Within PBEsol on HSE06 geometries, a Rh<sub>Ga</sub> center in gallium nitride (charge +1, spin 1/2, about C1 symmetry, nucleus: Ga with 4 N at 1.93 to 1.99 Å, 3.24 Å from the atom with the most spin) is found to have an e²qQ/h for ⁶⁹Ga of 13.4 MHz and a Voronoi spin population of the atom of 0.007 electrons. K on Ga's site in β-Ga2O3 in C2/m (charge -1, spin 1/2, on the Ga site with 6 O at a mean 2.00 Å, about C1 symmetry, nucleus: Ga with 4 O at 1.81 to 1.91 Å, 1.91 Å from the atom with the most spin) was studied in PBEsol on HSE06 geometries (remark: this charge is never the stable one), where its e²qQ/h for ⁶⁹Ga equals 21.3 MHz and its Voronoi spin population of the atom equals -0.003 electrons.